DFT results

Formula  Case  Theory  Remark  Result
rutile TiO2  (111) film clamped to the lattice of RhO2, space group C2/m  r2SCAN+rVV10  not checked against measurements; its symmetry isn't settled  share of O in the valence band edge 0.99; share of Ti in the conduction band edge 0.96
CaTiO3 in its perovskite form  (001) film clamped to the lattice of LaNiO3, space group P21/m  r2SCAN+rVV10  not checked against measurements  share of O in the valence band edge 0.96; share of Ti in the conduction band edge 0.94; share of O in the conduction band edge 0.05
Zr-substituted perovskite CaTiO3 (7 Zr on Ti sites per 8 formula units)  one quasi-random cell, stress-free, space group P-1  r2SCAN+rVV10  not checked against measurements  share of O in the valence band edge 0.96; share of Ti in the conduction band edge 0.72; share of Zr in the conduction band edge 0.17; share of O in the conduction band edge 0.09
Ca-substituted perovskite SrZrO3 (4 Ca on Sr sites per 8 formula units)  one quasi-random cell, stress-free, space group Pm  r2SCAN+rVV10  not checked against measurements  share of O in the valence band edge 0.94; share of Zr in the conduction band edge 0.85; share of O in the conduction band edge 0.08; share of Sr in the conduction band edge 0.05
perovskite-phase SrTiO3 with 2 interstitial hydrogen and 1 strontium vacancy for every 8 formula units  lowest arrangement found, stress-free, space group Pm  r2SCAN+rVV10  not checked against measurements  share of O in the valence band edge 0.98; share of Ti in the conduction band edge 0.94